Computed values

| Formula | Space group | System | Method | Work function φ [eV] |
|---|---|---|---|---|
| intermetallic Gd3Zn11 (011) | Immm | outermost layer Zn, subsurface Zn and GdZn | DFT-r2SCAN | 3.67 |
| niobium chromium silicide (Nb2Cr4Si5) | Ibam | (110) slab, outermost layer Si, subsurface Si and 3 Cr | DFT-r2SCAN | 4.96 |